crystal, symmetry, system, functional, remark, result
cubic boron arsenide, F-43m, "C at an interstitial site (C_i), most stable configuration on the diffusion path", DFT-HSE06, not checked against measurements, relaxation volume of the defect with charge 0 12.3 Å^3
tetragonal germanium dioxide, -, "Ag at an interstitial site (Ag_i), most stable configuration on the diffusion path", DFT-HSE06, a rival form or path lies close; not checked against measurements, "relaxation volume for q = +1, EF at the VBM 21.7 Å^3; relaxation volume (charge state +1, electron reservoir at the CBM) 30.1 Å^3"
alpha-alumina, R-3c, "substitutional Hf on the Al site paired with substitutional N on the O site (Hf_Al–N_O), charge-state-specific ground-state geometry", DFT-r2SCAN, not checked against measurements, "relaxation volume of the defect with charge 0 12.3 Å^3; formation energy sensitivity to equibiaxial tensile strain in the (001) plane for the defect with charge 0, ∂E_form/∂ε -340 meV/%; strain derivative of the defect formation energy for uniaxial stress along [100] (tensile strain positive), charge state 0, minimum over defect orientations -126 meV/%; maximum ∂E_form/∂ε over orientations, uniaxial tension along [100] with lateral relaxation, charge state 0 -111 meV/%"
zinc-blende GaSb, F-43m, "Zn on Ga's site next to a vacancy of Sb, in its lowest form at each charge", DFT-HSE06, not checked against measurements, "relaxation volume of the defect with charge 0 -14.7 Å^3; minimum dE_f/dε over defect orientations for biaxial tensile strain in the (001) plane, charge state 0 24 meV/%; max. slope of formation energy vs. (001) biaxial tensile strain across orientational variants of the defect, charge 0 122 meV/%; strain derivative of the defect formation energy for uniaxial stress along [110] (tensile strain positive), charge state 0, minimum over defect orientations 3 meV/%; maximum ∂E_form/∂ε over orientations, uniaxial tension along [110] with lateral relaxation, charge state 0 115 meV/%"
monoclinic ZrO2, P21/c, "Ca on Zr's site next to a vacancy of O, in its lowest form at each charge", DFT-HSE06, not checked against measurements, "relaxation volume for q = -1, EF at the VBM 4.8 Å^3; relaxation volume (charge state -1, electron reservoir at the CBM) 5.4 Å^3"
4H-silicon carbide, -, "substitutional Cl on the C site paired with a Si vacancy (Cl_C–V_Si), charge-state-specific ground-state geometry", DFT-HSE06, not checked against measurements, "relaxation volume for q = -1, EF at the VBM 7.8 Å^3; relaxation volume (charge state -1, electron reservoir at the CBM) 7.4 Å^3; biaxial strain coefficient of the formation energy ((001) plane, tensile strain positive) in charge state -1, Fermi energy at the valence-band maximum -152 meV/%; strain sensitivity of the defect formation energy under [100] uniaxial tensile stress, signed minimum over orientations (q = -1, Fermi level at VBM) -108 meV/%; strain coefficient of the formation energy (tension positive) for uniaxial loading along [100] with free lateral relaxation, most positive over orientations, charge -1, Fermi level at EV -36 meV/%"
zinc-blende gallium phosphide, F-43m, "substitutional Pt on the Ga site (Pt_Ga), charge-state-specific ground-state geometry", DFT-HSE06, the spin is unsure; not checked against measurements, "relaxation volume for q = +1, EF at the VBM -1.8 Å^3; relaxation volume (charge state +1, electron reservoir at the CBM) -5.1 Å^3; minimum dE_f/dε over defect orientations for biaxial tensile strain in the (001) plane, q = +1, EF at the VBM -54 meV/%; upper bound over defect orientations of the formation energy change per unit tensile biaxial strain in the (001) plane, charge +1, Fermi level at VBM 142 meV/%; strain sensitivity of the defect formation energy under [110] uniaxial tensile stress, signed minimum over orientations (q = +1, Fermi level at VBM) -26 meV/%; strain coefficient of the formation energy (tension positive) for uniaxial loading along [110] with free lateral relaxation, most positive over orientations, charge +1, Fermi level at EV 70 meV/%"
monoclinic hafnium oxide, -, "substitutional In on the Hf site paired with substitutional Ta on the Hf site (In_Hf–Ta_Hf), charge-state-specific ground-state geometry", DD-r²SCAN, not checked against measurements, "relaxation volume for q = +1, EF at the VBM -0.5 Å^3; relaxation volume (charge state +1, electron reservoir at the CBM) 0.8 Å^3"
diamond-cubic germanium, -, "In-vacancy complex (In_Ge–V_Ge), charge-state-specific ground-state geometry", DFT-HSE06, -, "relaxation volume of the defect with charge 0 -16.3 Å^3; minimum dE_f/dε over defect orientations for biaxial tensile strain in the (001) plane, charge state 0 78 meV/%; max. slope of formation energy vs. (001) biaxial tensile strain across orientational variants of the defect, charge 0 105 meV/%; strain derivative of the defect formation energy for uniaxial stress along [110] (tensile strain positive), charge state 0, minimum over defect orientations -25 meV/%; maximum ∂E_form/∂ε over orientations, uniaxial tension along [110] with lateral relaxation, charge state 0 102 meV/%"
diniobium nitride (Nb2N), P-31m, "O at a vacancy trap on the Nb sublattice, O adjacent to 5 Nb and 2 N", DFT-r2SCAN, "rough, from a coarse k-mesh", Ω_rel -1.9 Å^3
zinc-blende ZnSe, -, "substitutional Ge on the Zn site (Ge_Zn), charge-state-specific ground-state geometry", DFT-r2SCAN, not checked against measurements, "relaxation volume of the defect with charge 0 15.7 Å^3; formation energy sensitivity to equibiaxial tensile strain in the (001) plane for the defect with charge 0, ∂E_form/∂ε -53 meV/%; strain derivative of the defect formation energy under uniaxial tension along [110], charge state 0 -27 meV/%"
wurtzite aluminum nitride, P63mc, "substitutional Ge on the Al site paired with substitutional Mg on the Al site (Ge_Al–Mg_Al), charge-state-specific ground-state geometry", HSEsol, not checked against measurements, "relaxation volume for q = +1, EF at the VBM 5.5 Å^3; relaxation volume (charge state +1, electron reservoir at the CBM) 12.3 Å^3; biaxial strain coefficient of the formation energy ((001) plane, tensile strain positive) in charge state +1, Fermi energy at the valence-band maximum -52 meV/%; strain sensitivity of the defect formation energy under [100] uniaxial tensile stress, signed minimum over orientations (q = +1, Fermi level at VBM) -20 meV/%; strain coefficient of the formation energy (tension positive) for uniaxial loading along [100] with free lateral relaxation, most positive over orientations, charge +1, Fermi level at EV -18 meV/%"
zinc-blende ZnS, F-43m, "substitutional Cl on the S site paired with substitutional Na on the Zn site (Cl_S–Na_Zn), charge-state-specific ground-state geometry", DFT-r2SCAN, not checked against measurements, "relaxation volume of the defect with charge 0 15.4 Å^3; formation energy sensitivity to equibiaxial tensile strain in the (001) plane for the defect with charge 0, ∂E_form/∂ε -61 meV/%; strain derivative of the defect formation energy for uniaxial stress along [110] (tensile strain positive), charge state 0, minimum over defect orientations -31 meV/%; maximum ∂E_form/∂ε over orientations, uniaxial tension along [110] with lateral relaxation, charge state 0 -31 meV/%"
cubic scandium oxide, -, "substitutional Mg on the Sc site paired with substitutional Mg on the Sc site (Mg_Sc–Mg_Sc), charge-state-specific ground-state geometry", DFT-HSE06, not checked against measurements, "relaxation volume of the defect with charge 0 -1.9 Å^3; minimum dE_f/dε over defect orientations for biaxial tensile strain in the (001) plane, charge state 0 -33 meV/%; max. slope of formation energy vs. (001) biaxial tensile strain across orientational variants of the defect, charge 0 127 meV/%; strain derivative of the defect formation energy for uniaxial stress along [110] (tensile strain positive), charge state 0, minimum over defect orientations -19 meV/%; maximum ∂E_form/∂ε over orientations, uniaxial tension along [110] with lateral relaxation, charge state 0 97 meV/%"
alpha-gallium nitride, -, "substitutional Cd on the Ga site paired with substitutional Sn on the Ga site (Cd_Ga–Sn_Ga), charge-state-specific ground-state geometry", DFT-r2SCAN, not checked against measurements, "relaxation volume of the defect with charge 0 15.1 Å^3; formation energy sensitivity to equibiaxial tensile strain in the (001) plane for the defect with charge 0, ∂E_form/∂ε -292 meV/%; strain derivative of the defect formation energy for uniaxial stress along [100] (tensile strain positive), charge state 0, minimum over defect orientations -101 meV/%; maximum ∂E_form/∂ε over orientations, uniaxial tension along [100] with lateral relaxation, charge state 0 -97 meV/%"
zinc-blende gallium arsenide, -, "substitutional O on the As site paired with substitutional Si on the Ga site (O_As–Si_Ga), charge-state-specific ground-state geometry", DD-r²SCAN, -, "relaxation volume for q = +2, EF at the VBM -1.9 Å^3; relaxation volume (charge state +2, electron reservoir at the CBM) 34.4 Å^3; minimum dE_f/dε over defect orientations for biaxial tensile strain in the (001) plane, q = +2, EF at the VBM -23 meV/%; upper bound over defect orientations of the formation energy change per unit tensile biaxial strain in the (001) plane, charge +2, Fermi level at VBM 77 meV/%; strain sensitivity of the defect formation energy under [110] uniaxial tensile stress, signed minimum over orientations (q = +2, Fermi level at VBM) -23 meV/%; strain coefficient of the formation energy (tension positive) for uniaxial loading along [110] with free lateral relaxation, most positive over orientations, charge +2, Fermi level at EV 88 meV/%"